DFT results

amorphous mixed oxide of indium, gallium and zinc in the atomic proportions 1:4:1, Ga atom (neighbours O at 1.85, 1.89 and 1.93 Å; H at 1.55 Å; nearest metal Zn at 3.10 Å; 1.55 Å from the defect) at an O vacancy holding two H (charge 0; as two H on metals; the missing O was bonded to 2 Ga and 1 Zn; nearest metals Ga at 1.8 Å, Ga at 2.4 Å, Zn at 2.6 Å, Ga at 3.0 Å and Ga at 3.6 Å) | HSE06 on r²SCAN geometries (remark: such values missed their lab check; a learned potential made the glass; includes a lasting rearrangement of the glass) | quadrupole coupling C_Q of ⁷¹Ga: -29.2 MHz | field-gradient asymmetry η: 0.45
amorphous oxide of In and Zn in the atomic ratio 1:3, O atom (bonded to 4 Zn; 3.19 Å from the defect) at an O vacancy holding two H (charge +2; as one H on metal and a hydroxyl; the missing O was bonded to 4 Zn; nearest metals Zn at 1.9 Å, Zn at 1.9 Å, Zn at 2.1 Å, Zn at 3.2 Å and Zn at 3.4 Å) | LAK on r²SCAN geometries (remark: such values missed their lab check; a learned potential made the glass) | quadrupole coupling C_Q of ¹⁷O: -1.18 MHz
H interstitial in amorphous In-Hf-Zn-O (In:Hf:Zn = 3:1:2), mean over O sites with In1Hf2Zn1 coordination | r2SCAN meta-GGA (remark: a learned potential made the glass; not checked against measurements) | energy relative to the average O site (charge +1): 0.19 eV
reaction W((CH3)3CN)2(N(CH3)2)2(g) + CH3CH2OH(g) → W(s) + 2 CH3NCH2(g) + CH3CHO(g) + 2 CH3CN(g) + 4 CH4(g) | ωB97M-V with measured sublimation enthalpies (remark: this method missed its lab check) | reaction enthalpy at 298 K: 2.30 eV
atomic O adsorbed on Ru(0001) precovered with 1.3 cod per nm², 1.59 nm² cell, cod: 1,5-cyclooctadiene | optB88-vdW//rev-vdW-DF2 (remark: the same calculation in rev-vdW-DF2 missed its lab check on clean surfaces; the clean surface's cell may differ in width) | change in adsorption energy from the clean surface (positive if weaker): -0.04 eV
amorphous oxide of In and Zn in the atomic ratio 5:1, Zn atom (bonded to 4 O at 1.89 to 2.09 Å), pristine, quenched model 6 | r²SCAN with semicore states (remark: such values missed their lab check; a learned potential made the glass) | quadrupole coupling C_Q of ⁶⁷Zn: -18.9 MHz
hydroxylated monoclinic HfO2(001), with 7.6 bridging OH per nm², then modified (added HF: 0.9 per nm²), recoil ejection of HfF from the surface, entire HfF fragment knocked perpendicularly away from the surface, initially held by 6 Hf–O bonds with its Hf atom 1.90 Å lower than the highest atom, lateral cell area 1.06 nm², 0 K | r²SCAN molecular dynamics (remark: not checked against measurements) | outward kinetic energy left to the HfFO(OH)2 once it has escaped (estimated after a recoil of 29.26 eV): 11.95 eV
clean Au(111), ordered monolayer of the phosphonic acid C4H11O3P (R-PO(OH)2 → RPO3* + H2, R = butyl), molecules packed at 3.43 per nm², 1 to a cell | rev-vdW-DF2 (remark: without the herringbone reconstruction) | number of gauche bonds in the tails: 0 per cell | mean number of bonds to the surface: 3 per molecule | mean bond length from the molecule's O to the surface's Au: 2.15 Å
amorphous Ga-Zn oxide (Ga:Zn = 2:1), O atom (bonded to 2 Ga and 1 Zn; 2.91 Å from the defect) at an O vacancy holding one H (charge -1; as H on metal; the missing O was bonded to 2 Ga and 2 Zn; nearest metals Ga at 1.8 Å, Zn at 2.1 Å, Zn at 2.1 Å, Ga at 2.4 Å and Ga at 3.3 Å) | LAK on r²SCAN geometries (remark: such values missed their lab check; a learned potential made the glass; metals trap two of the electrons; includes a lasting rearrangement of the glass) | quadrupole coupling C_Q of ¹⁷O: 5.46 MHz
clean InAs (110), reaction H2Se(g) → SeH* + H* (dissociative adsorption; SeH goes to the In atom and H to the As atom) at two bonded surface atoms (bare In and bare As), 1.57 nm² slab cell | ωB97M-V//r²SCAN+rVV10 (remark: not checked against measurements) | adsorption energy before reaction (negative if bound): -0.72 eV | reaction energy (from the separated reactants to the product): -1.09 eV
2H-MoS2:Ta (P63/mmc, [Ta] = 5.8×10²⁰ cm⁻³, 3.12% of Mo sites), non-SOC calculation, bulk layered phase, ordered array of charge-neutral dopants, undoped lattice constants from r2SCAN+rVV10 | TASK on r²SCAN+rVV10 geometries (remark: not checked against measurements) | Fermi level below the valence band edge: 0.305 eV | Fermi level below the conduction band edge: 1.486 eV
hydroxylated m-ZrO2(-111) surface with terminal OH, bridging OH and H2O coverages of 2.3, 2.3 and 2.3 nm⁻², C atom (in C2H6In; bonded to 3 H and In; one of 2 alike) of the adsorbed product of the step O-H* + InMe3 → O-InMe2* + CH4, at a coverage of 0.75/nm² | PBEsol ΔSCF on r²SCAN+rVV10 geometries (remark: its lab check passed, but had no case like this; the product may have lower forms) | core-level C 1s binding energy (from the vacuum level of the adsorbate-free surface, calibrated to one measured line): 288.81 eV
4H-SiC, Pd-on-Si substitution, 4H polytype, charge 0, spin 1, on the hexagonal site of Si, about Cs symmetry, nucleus: C with 4 Si at 1.87 to 1.89 Å, 4.79 Å from the atom with the most spin | HSE06 hybrid DFT (remark: the ground state is unsure) | principal ¹³C hyperfine value (smallest in size): 4.92 MHz | principal ¹³C hyperfine value (middle in size): 4.96 MHz | principal ¹³C hyperfine value (largest in size): 8.66 MHz | core-polarization part of the isotropic ¹³C hyperfine coupling: -1.10 MHz
zincblende AlAs, C-on-As substitution next to a Te-on-As substitution, charge 0, Cs symmetry, local vibrational mode: the 3rd highest of 13 found about its light atoms, mainly a stretch of Al-C | r2SCAN meta-GGA (remark: further local modes may be missing) | isotope shift of the harmonic wavenumber (¹³C in place of ¹²C at the defect's C): -19.5 cm-1
insertion channel of the gas-phase SiHCl + TiF4 reaction leading to Ti(SiHClF)F3 | r²SCAN-D4//ωB97X-D3(BJ) (remark: the same calculation in ωB97M-V missed its lab check on transition metals' reaction enthalpies) | reaction enthalpy at 298 K: -129.4 kJ/mol
Er-doped tetragonal (P42/nmc) HfO2 with Er on 6.25% of cation sites and compensating vacancies on 1.56% of O sites, εxx = εyy = 0% referred to the polar phase's (111) plane, this phase's own lowest-energy orientation, one SQS realization, Hf30Er2O63 | GGA-PBEsol (remark: the same calculation in r2SCAN+rVV10 missed its lab check; the tetragonal cell is distorted, and is tetragonal only on average) | energy relative to the polar Pca21 film: 36.2 meV per formula unit
wurtzite ZnO [P63mc], Sb on Zn's site, charge +2, 1 unpaired electron | HSE06 hybrid DFT | on-site force constant of Sb (softest direction): 24.7 eV/Å² | on-site force constant of Sb (intermediate direction): 27.0 eV/Å² | on-site force constant of Sb (stiffest direction): 27.0 eV/Å²
anatase TiO2, Co-on-Ti substitution, spin magnetic moments of 2 and 1 μB in charge states +1 and 0, respectively | r2SCAN meta-GGA (remark: the same atoms are lower as another defect; from an extrapolated curve; such barriers missed their lab check, and real ones can be far lower) | classical capture barrier from the configuration-coordinate curves (electron capture at charge +1): 0.48 eV
TaN [P-62m], Al dissolved, rich limits from the elemental reference phases or the onset of spontaneous vacancy formation, neglecting secondary compound phases | RPBE on r²SCAN geometries (remark: not checked against measurements; may not be converged with the cell's size; this route is in doubt) | equilibrium activation energy of diffusion as an interstitial, from its most stable site (Ta-rich): 8.31 eV | equilibrium activation energy of diffusion as an interstitial, from its most stable site (N-rich): 10.28 eV
bare InP(110), etch step CH3F(g) → CH3 (on 1 P) + F (on 1 In) (CH3F breaking its C-F bond), 1.47 nm² cell | HSE06-D3(BJ)//r²SCAN+rVV10 (remark: not checked against measurements) | adsorption energy before reaction (negative if bound): -0.44 eV | reaction energy (from the separated reactants to the product): -1.57 eV
ferroelectric Pca2_1 Hf0.5Zr0.5O2(001) film sandwiched between Ti-terminated TiN(111) electrodes under short-circuit conditions, film: 8 cation layers of ordered alloy, electrodes: rock-salt TiN strained to film, model: abrupt and single-domain, P reference: cubic fluorite, top interface: 1/6 O added per outermost cation, P direction: away from top | PBEsol on r²SCAN+rVV10 geometries (remark: not checked against measurements; the film became distorted at an interface) | out-of-plane electric field in the film (negative if it opposes the polarization): -2.3 MV/cm
single Ta atom adsorbed at an A-type, square-microfaceted step of Ir(111) | transition-state theory on r²SCAN+rVV10 (remark: this method missed its lab check on barriers) | rate per path of descending the step by a hop (25 °C): 1.1e-09 s⁻¹ | rate per path of descending the step by a hop (100 °C): 2.2e-05 s⁻¹ | rate per path of descending the step by a hop (250 °C): 1.8 s⁻¹ | rate per path of descending the step by a hop (400 °C): 940 s⁻¹
tungsten on Ru sites in the RuAl(110) / Ti-terminated TiN(111) coincidence interface, one solute per 1.64 nm² of interface, lattice-matched at 13:21 surface cells with a 11.3° twist, mismatch strain of 1.7% and -1.2% taken up by TiN | r2SCAN meta-GGA (remark: not checked against measurements; an idealized interface, with no sites tried inside the TiN) | segregation energy from a substitutional site in bulk RuAl (negative if bound) (most stable site): 0.04 eV
amorphous oxide of In and Ga in the atomic ratio 1:5, In atom (bonded to 6 O; 3.79 Å from the defect) at an O vacancy holding one H (charge -1; as H on metal; the missing O was bonded to 3 Ga; nearest metals Ga at 1.8 Å, Ga at 1.8 Å, Ga at 2.0 Å, Ga at 3.3 Å and Ga at 3.6 Å) | r2SCAN meta-GGA (remark: not checked against measurements; a learned potential made the glass; metals trap two of the electrons, and in HSE06 such forms are almost never as stable as charge +1; without the cell's charged background, about 0.2 eV higher per unit of positive charge; with the core hole its sign may differ) | initial-state In 1s binding-energy shift (relative to its element's mean in the defect-free film): -0.41 eV | initial-state In 1s binding-energy shift (relative to the same atom without the defect): -0.02 eV
planar-constrained hexagonal h-AlN with 8.33% of the cations replaced by Mg and 8.33% by Ti, wz (0001) in-plane lattice, ε∥ = +2%, 1 SQS, Al40Mg4Ti4N48 | HSE06 on r²SCAN+rVV10 geometries (remark: not checked against measurements) | highest filled level relative to the wurtzite film's (aligned at the anions): 0.91 eV | lowest empty level relative to the wurtzite film's (aligned at the anions): 0.07 eV
TiAl [P4/mmm], free-standing [110] NW (diameter 0.93 nm), Miller indices of the 4-atom cell, 12 atoms per periodic unit, composition Al6Ti6 | RPBE on rescaled r²SCAN geometries (remark: not checked against measurements) | excess energy over the bulk crystal (0 K): 0.816 eV/atom | excess energy per nominal surface area (0 K): 1.86 J/m²
the reaction SiH3F* → SiH2F* + H* on Si-terminated HfSi(210) (axes b < c < a) | r²SCAN+rVV10//rev-vdW-DF2 (remark: the same calculation in rev-vdW-DF2 missed its lab check) | activation barrier from the adsorbed reactant: 0.32 eV | energy of the transition state relative to the gas-phase reactant: -1.22 eV
adlayer of N(CH3)2 on Al/Cu-terminated θ-CuAl2(101), simulation cell of 1.41 nm² in the surface plane | optB88-vdW//rev-vdW-DF2 (remark: not checked against measurements; the surface itself rearranges; may be far too high, as forms that rebuild the surface were set aside) | mean formation energy per adsorbate (6.4 per nm², against CH4(g), NH3(g) and H2(g)): 1.64 eV
Pt [Fm-3m], (354) surface plane, non-reconstructed, misoriented from the (111) plane | r²SCAN+rVV10 on rescaled PBEsol geometries (remark: not checked against measurements) | surface energy: 2.18 J/m² [measured: Pt (Fm-3m): mean surface energy = 2.28 J/m² (at the melting point)]
amorphous oxide of In and Ga in the atomic ratio 1:2, O atom (bonded to 3 Ga; 3.73 Å from the defect) at interstitial H (charge -1; as a hydroxyl; nearest metals Ga at 2.5 Å, Ga at 2.6 Å, In at 2.6 Å, Ga at 2.8 Å and In at 2.8 Å) | r2SCAN meta-GGA (remark: such values missed their lab check; a learned potential made the glass; metals trap two of the electrons, and in HSE06 such forms are almost never as stable as charge +1; includes a lasting rearrangement of the glass) | quadrupole coupling C_Q of ¹⁷O: 4.77 MHz | field-gradient asymmetry η: 0.21
alpha-Al2O3 [R-3c], Zn on Al's site next to interstitial H, net spin 0 μB at charge 0 and 1 μB at charge -1, in a metastable form at charge 0 | HSE06 hybrid DFT (remark: one charge is never the lowest (negative U); one vibration describes it poorly; from an extrapolated curve; such values missed their lab check) | Huang Rhys factor (charge -1, from the geometry of charge 0): 63
amorphous oxide of Ga and Zn in the atomic ratio 1:2, Zn atom (bonded to 5 O; 3.54 Å from the defect) at an O vacancy holding one H (charge -1; as H on metal; the missing O was bonded to 1 Ga and 2 Zn; nearest metals Zn at 1.3 Å, Zn at 2.0 Å, Ga at 2.7 Å, Ga at 3.2 Å and Ga at 3.4 Å) | LAK on r²SCAN geometries (remark: such values missed their lab check; a learned potential made the glass; metals trap two of the electrons, and in HSE06 such forms are almost never as stable as charge +1) | quadrupole coupling C_Q of ⁶⁷Zn: -20.6 MHz